DFT results

| compound | symmetry | experimental value | theory | r2SCAN gap without the coupling [eV] |
|---|---|---|---|---|
| Cu2Ta4O11 | C2/c, no. 15 | - | r2SCAN | 1.47 |
| CsLi2ICl2 | P21/m, no. 11 | - | r2SCAN | 5.56 |
| AgCuP2S6 | C2/c, no. 15 | - | r2SCAN | 1.88 |
| LuZn3P3 | P63/mmc | - | r2SCAN | 0.53 |
| LiMgBr3 | C2/m, no. 12 | - | r2SCAN | 5.20 |
| C6H11Cd2Cl5N2O3 | P-1 | - | r2SCAN | 4.73 |
| C8H14O5 | P21 | - | r2SCAN | 5.76 |
| CsSnAsBr6 | P312, no. 149 | - | r2SCAN | 2.50 |
| ordered Cs0.5Rb1.5CuP | Pm, no. 6 | - | r2SCAN | 1.19 |
| Sr4SnSe5 | I4, no. 79 | - | r2SCAN | 2.18 |
| GaSiAsS | P3m1, no. 156 | - | r2SCAN | 1.38 |
| C16H28Cu4I4N4O2S2 | P-1, no. 2 | - | r2SCAN | 3.15 |
| C14H18Cl2N2Pd | P-1 | - | r2SCAN | 2.76 |
| C13H6F5N | P-1, no. 2 | - | r2SCAN | 2.46 |
| TlSnHF6 | P1, no. 1 | - | r2SCAN | 4.74 |
| Na5SiP3 | P21/c, no. 14 | - | r2SCAN | 1.66 |
| RbLaTe2O8 | C2/c | - | r2SCAN | 2.91 |
| TaBrCl4 | P-1, no. 2 | - | r2SCAN | 2.73 |
| NaScGe2O6 | C2/c, no. 15 | - | r2SCAN | 4.50 |
| Tl3Sc3HfS8 | R-3m | - | r2SCAN | 1.17 |
| KCu2InCl6 | R-3, no. 148 | - | r2SCAN | 1.64 |
| C20H22Mo2N2O8 | P-1 | - | r2SCAN | 0.67 |
| ordered MgZr0.5Ti0.5N2 | P2/m, no. 10 | - | r2SCAN | 0.91 |
| RbGa(NH2)4 | P4/n, no. 85 | - | r2SCAN | 4.03 |
| C14H16N2O6S2 | P21/c | - | r2SCAN | 2.09 |
| β-AgVO3 | Cm, no. 8 | - | r2SCAN | 1.74 |
| FrOH·H2O | Amm2, no. 38 | - | r2SCAN | 4.43 |
| CuTe2Cl | P21/c, no. 14 | optical gap 1.2 eV (single crystal, 298 K, spectral reflectance) | r2SCAN | 0.63 |
| RhNb3(PO4)6 | R3, no. 146 | - | r2SCAN | 2.00 |
| Bi2O3 | P1, no. 1 | Bi2O3 (phase not stated): band gap 2.8 eV (n-type) | r2SCAN | 2.10 |
| SrIBr2 | C2/m, no. 12 | - | r2SCAN | 2.00 |
| PbIn2Br2Cl2 | C2/m, no. 12 | - | r2SCAN | 1.93 |